Simulation summary

When gaseous TiCl(OH)3 (name: chlorotrihydroxotitanium) is calculated with ωB97M-V//ωB97X-D3(BJ), the change in cation energy upon geometry optimization from the neutral structure is -0.61 eV and the energy change on structural relaxation of the anion after vertical electron attachment is -1.07 eV.